Simulation summary

When Mg2Rh3In (Cmmm) is calculated with WC, the formation energy is -0.47 eV per atom.